{"formula": "Pd13Te2", "sg": "P-1", "xc": "PBEsol+DMFT at 600 K with a fixed double counting", "magnetic ions' share of the states at the poorer edge of the gap by DMFT, taken as 0 if there is no gap or a wide band sets it [%]": 0.00}
{"formula": "Cr3Ni3C", "sg": "Fd-3m, No. 227", "xc": "DFT-r2SCAN", "net magnetic moment [μB per atom]": 0.0}
{"formula": "CoTiN", "sg": "P4/nmm, No. 129", "case": "(001) surface plane", "xc": "DFT-r2SCAN", "work function [eV]": 3.4}
{"formula": "arsenic monoselenide", "sg": "C2/m, No. 12", "xc": "r²SCAN+rVV10", "net magnetic moment [μB per atom]": 0.0}
{"formula": "Cs4Cu3AuTe14Se2", "sg": "P1, No. 1", "xc": "r²SCAN+rVV10", "volume [Å³ per atom]": 34}
{"formula": "Mg4Se3S", "sg": "R3m, No. 160", "xc": "r²SCAN+rVV10", "volume [Å³ per atom]": 25}
{"formula": "Lu2Ta3ReRu8OsSn5", "sg": "P1, No. 1", "case": "(111) surface plane", "xc": "DFT-r2SCAN", "surface energy [J/m²]": 2.2}
{"formula": "Bi2ZnZrO6", "sg": "Pc, No. 7", "xc": "r²SCAN+rVV10", "volume [Å³ per atom]": 14}
{"formula": "Be4NiO5", "sg": "Pmn21, No. 31", "xc": "DFT-r2SCAN", "formation energy [eV per atom]": -2.6}
{"formula": "CoBSe3", "sg": "C2/m, No. 12", "xc": "r²SCAN+rVV10", "density [g/cm³]": 6.20, "cohesive energy [eV/atom]": 4.03, "states at Fermi level [per eV per atom]": 0.277}
{"formula": "Cd2TeSe", "sg": "I-42d", "xc": "r²SCAN+rVV10", "net magnetic moment [μB per atom]": 0.0}
{"formula": "Mn2PdZn3", "sg": "P4/mmm, No. 123", "xc": "DFT-r2SCAN", "volume [Å³ per atom]": 14}
{"formula": "TiNb4Te2S6", "sg": "P-1, No. 2", "xc": "PBEsol+DMFT at 600 K with a fixed double counting, paramagnetic", "paramagnet's gap by DMFT [eV]": 0.0, "mass enhancement by DMFT": 1.80, "electronic heat capacity coefficient γ by DMFT, per formula unit [mJ/(mol K²)]": 33.8, "largest instantaneous local moment along one axis by DMFT [μB]": 1.71, "paramagnet's largest lasting local moment along one axis by DMFT [μB]": 0.80}
{"formula": "Au2AgGa", "sg": "I-4, No. 82", "xc": "DFT-PBEsol", "density [g/cm³]": 13.93, "states at Fermi level [per eV per atom]": 0.33}
{"formula": "Mn4SnTe2", "sg": "I4/mmm, No. 139", "case": "(101) surface plane", "xc": "r²SCAN+rVV10", "remark": "may be polar", "surface energy [J/m²]": 0.8}
{"formula": "V5Ru2Pt3", "sg": "P4/mmm, No. 123", "xc": "DFT-r2SCAN", "largest atomic moment [μB]": 1.58, "magnetisation [T]": 0.01, "size of the spin polarisation at Fermi level [%]": 3, "lead of parallel spins over the best other order [meV per magnetic atom]": -18}